{"compound": "Bi4TeSe5", "space_group": "Cm", "method": "LDA", "remark": "doubtful: it includes the strain energy of another functional's geometry", "enthalpy of mixing ΔH_mix from the R-3m end members Bi2Te3 and Bi2Se3 [meV per atom]": -2.030}